First-principles data

crystal; space group; system; functional; remark; result
a-InGaZnO₄ (cooling rate 3 K/ps); -; O atom (neighbours In at 2.06 Å (which has 6 O), In at 2.07 Å (5 O), In at 2.09 Å (5 O)), quenched, defect-free, sample ID 2, 1 eV broadening applied, energy calibrant: measured ZnO peak; r2SCAN with a full core hole; "not checked against measurements; a learned potential made the glass"; "cross section at the 1st of 5 maxima in the O K-edge NEXAFS spectrum 0.75 Mb; O K-edge absorption cross section at the 2nd of 5 peaks 0.88 Mb; maximum cross-section of the 3rd of 5 peaks in the O K-edge absorption spectrum 0.90 Mb; absolute height of the 4th of 5 oxygen K-edge XAS peaks 0.47 Mb; absolute height of the 5th of 5 oxygen K-edge XAS peaks 0.37 Mb"
SiC (silicon carbide); No. 186; 4H, strained along the (112̄0) normal, no Poisson relaxation; DFT-r2SCAN; on a coarse k-mesh that may miss the band edges; E_g at the highest stress reached with r2SCAN 0.24 eV
oxygen vacancy near the a-Al₂O₃/a-InGaZn₄O₇ interface; -; 1.0 Å into the a-InGaZn₄O₇ from interface 1; DFT-HSE06; "one site in one model; a metastable level; the glass itself may hold the carrier; this method missed its lab check"; defect level (+1/0) above E_V of a-InGaZn₄O₇ 1.88 eV
MoF₆ on F/Mo(110) at an F precoverage of 7.1 atoms/nm²; -; in-plane cell area 1.12 nm²; rev-vdW-DF2; "this method missed its lab check on clean surfaces; the layer rearranges into a higher form than its reference, and a lower one may exist; an adsorbed state may be short-lived"; "adsorbate binding energy (negative = attractive) -1.87 eV; coverage-induced change in adsorption energy from the clean surface (positive if weaker) 0.72 eV"
adlayer of N(CH₃)₂ on the Si-terminated (111) surface of C54 TiSi₂; -; in-plane cell area 1.36 nm²; optB88-vdW//rev-vdW-DF2; not checked against measurements; "mean energy of formation per adspecies at a surface density of 0.7 nm⁻², relative to CH₄(g), NH₃(g) and H₂(g) 0.92 eV; mean energy of formation per adspecies at a surface density of 2.2 nm⁻², relative to CH₄(g), NH₃(g) and H₂(g) 0.88 eV; mean energy of formation per adspecies at a surface density of 2.9 nm⁻², relative to CH₄(g), NH₃(g) and H₂(g) 0.92 eV; mean energy of formation per adspecies at a surface density of 3.7 nm⁻², relative to CH₄(g), NH₃(g) and H₂(g) 0.99 eV; mean energy of formation per adspecies at a surface density of 5.1 nm⁻², relative to CH₄(g), NH₃(g) and H₂(g) 1.21 eV"
wurtzite AlN with a V_Al–O_N pair at the 180° (101̄0) domain boundary; -; (10-10) IDB*, defect charge q = -2, sites (0.333, 0.667, 0) and (0.333, 0.667, -0.5) referred to the non-polar parent structure, wall area per defect 93 Å²; r2SCAN on r2SCAN+rVV10 geometries; "not checked against measurements; the defect partly reverses its neighbours; uncorrected for its images' field, which can attract the wall"; "defect binding energy at the domain wall, where positive values favor binding 0.139 eV; absolute energy difference between the two domains 0.847 eV"
gaseous As(OH)2; -; name: dihydroxoarsenic; binary-encounter-Bethe (BEB) theory on Hartree-Fock orbitals with an ωB97M-V threshold; not checked against measurements; "8 eV total electron ionisation (EI) cross-section 0.0280 Å²; 10 eV total electron ionisation (EI) cross-section 0.306 Å²; 12 eV total electron ionisation (EI) cross-section 0.559 Å²; 15 eV total electron ionisation (EI) cross-section 1.11 Å²; 20 eV total electron ionisation (EI) cross-section 2.44 Å²; 30 eV total electron ionisation (EI) cross-section 4.55 Å²"
amorphous In-Zn mixed oxide with a molar In-to-Zn ratio of 1:1; -; "In atom (bonded to 6 O; 3.26 Å from the defect) at interstitial H (charge -1; as H on metal; nearest metals Zn at 1.7 Å, In at 1.8 Å, In at 3.1 Å, Zn at 3.1 Å and In at 3.3 Å)"; LAK on r2SCAN geometries; "such values missed their lab check, which had only other elements; a learned potential made the glass; usually not the lowest form at this charge; includes a lasting rearrangement of the glass"; QCC C_Q for In-115 -180 MHz
AlN (aluminum nitride); -; O atom occupying a N lattice site adjacent to a N monovacancy (O(N)–V(N)), charge +1, spin 1/2, about Cs symmetry, nucleus: Al with 3 N at 1.87 to 1.90 Å, 3.1 Å from the atom with the most spin, mean of 2 alike; DD-PBE0 on HSE06 geometries; -; "quadrupole coupling constant C_Q(²⁷Al) 9.49 MHz; integrated spin magnetization in the atom's Voronoi volume 0.143 electrons"
loss of I⁻ from BeI₂ on gas-phase electron attachment to leave neutral BeI; -; -; PBE0-D3(BJ)//ωB97X-D3(BJ); not checked against measurements; thermodynamic threshold energy at 0 K 0.97 eV
breaking of the Si–O bond in the SiO₂ model compound Si(OSiH₃)F₂-OSiH₃ by HF combined with H₃PO₄ under aqueous conditions; -; 3 additional explicit water molecules, 1 M preassociated etchant, associative pathway; ωB97M-V/SMD//B3LYP-D4; this method missed its lab check; electronic energy of the post-reaction complex with respect to the separated reactants -42.1 kJ/mol
amorphous SiO₂ with 4.1 OH per 100 Å² of surface; -; "Mo(CO)6 adsorbed on a full inhibitor layer of trimethoxy(phenyl)silane (bound by SiPh(OMe)3 + H* → SiC8H11O2* + CH4O; 2.1 per nm²), less one molecule per cell,, 1.45 nm² supercell, gas pressure 10 Pa"; transition-state theory on r2SCAN+rVV10; "not checked against measurements; one patch of a glass that a learned potential made; the reference layer relaxed to a lower form; the slab has a lower form; with estimated vibrations"; log10(equilibrium coverage) of the molecularly adsorbed species at 250 °C, as a fraction of sites and with reactions neglected -6.3